P at the Σ11 STGB (boundary plane (113), tilt axis [1-10]) in fcc Cu (substitutional at Cu site, 1.18 solute atoms/nm²) was studied in DFT-r2SCAN, where its closest P-Cu approach equals 2.34 Å, its Bader charge of the P solute equals -0.55 e and its normal expansion relative to the clean grain boundary equals 0.01 Å.